DFT results

According to r²SCAN+rVV10 with HSE06 band edges, a titanium nitride (100) contact on osmium diphosphide (101) (remark: this method failed a lab check: a barrier's change between two metals on one substrate) has an electron Schottky barrier of 0.908 eV and a hole Schottky barrier of 0.468 eV.

At the r²SCAN+rVV10 with HSE06 band edges level, 1L-lanthanum oxyiodide/1L-In2Se3-tet (remark: this method failed a lab check: barrier for holes) shows a valence-band edge of the bottom layer above that of the top layer of 1.50 eV.

According to r2SCAN, rhombohedral Hf4N3 [R3m, no. 160] has a max. atomic moment of 0.10 Bohr magnetons, a saturation magnetic polarisation Js of 0.09 T and a spin polarization ratio at the Fermi energy (absolute value) of 69 %.

According to r²SCAN+rVV10 with HSE06 band edges, Fd-3m Ge(111) on C2/c PrNbO4(22-1) (remark: 4f levels left out) has a valence-band edge of the film above that of the substrate of 3.75 eV and a conduction-band edge of the film above that of the substrate of -0.817 eV.

At the r²SCAN+rVV10 level, P6/mmm SrAg5(10-10) on P63/mmc BaNiO3(10-10) shows a closest atomic contact across the interface of 2.44 Å and an interface dipole potential step ΔV of 0.441 eV.

At the r²SCAN+rVV10 with HSE06 band edges level, a lanthanum oxyfluoride (100)/barium stannate (110) heterostructure, fit 2 shows a valence-band edge of the film above that of the substrate of 0.490 eV and a conduction-band edge of the film above that of the substrate of 4.30 eV.

At the r²SCAN+rVV10 level, 1L-In2Se3-tet/1L-gallium germanium telluride shows a binding energy Eb of 12.2 meV/Å^2, an interlayer spacing of 3.66 Å and a potential step due to the interface dipole of 0.0999 eV.

According to r²SCAN+rVV10, Pa-3 SrN2O6(110) on P21/m ZrSe3(001) has an interfacial work of separation of 0.223 J/m^2, a closest atomic contact across the interface of 3.18 Å and an interface dipole potential step ΔV of 0.501 eV.

At the r²SCAN+rVV10 level, 1L-MoTeS/1L-hafnium disulfide shows a binding energy Eb of 15.6 meV/Å^2, an interlayer spacing of 3.33 Å and a potential step due to the interface dipole of 0.00631 eV.

According to r²SCAN+rVV10, Fm-3m Cu(100) on R-3c Ba3W2O9(01-12) has a closest atomic contact across the interface of 2.00 Å and an interface dipole potential step ΔV of 1.22 eV.

According to r²SCAN+rVV10 with HSE06 band edges, Ir(111) on HfO2(111) (baddeleyite structure) has an electron Schottky barrier of 2.39 eV.

At the r²SCAN+rVV10 level, the germanium dioxide (0001) (quartz type)/CuAu(101) interface (remark: this method failed a lab check: a work of adhesion's change between two substrates) shows an interfacial work of separation of 0.430 J/m^2, a work of adhesion (lesser of the work of separation and twice the metal surface energy) of 0.427 J/m^2 and an angle of contact of 134 degrees.

At the r²SCAN+rVV10 level, P4/mmm FePt(001) on I41/a BaWO4(001) (remark: this method failed a lab check: work of separation) shows an interfacial work of separation of 1.09 J/m^2.

At the r²SCAN+rVV10 level, lithium zinc phosphide (110) on a Sb2AsS2(20-1) substrate shows an interfacial work of separation of 0.531 J/m^2, a closest atomic contact across the interface of 2.64 Å and an interface dipole potential step ΔV of -0.114 eV.

At the r²SCAN+rVV10 level, Ga2AsP(100) [zincblende (110)] on a zinc metavanadate (001) substrate shows an interfacial work of separation of 0.692 J/m^2, a closest atomic contact across the interface of 1.93 Å and an interface dipole potential step ΔV of -0.0110 eV.

According to r²SCAN+rVV10, P42/mnm GeO2(100) on R-3m AgScO2(01-12) has an interfacial work of separation of 0.880 J/m^2, a closest atomic contact across the interface of 1.86 Å and an interface dipole potential step ΔV of 1.92 eV.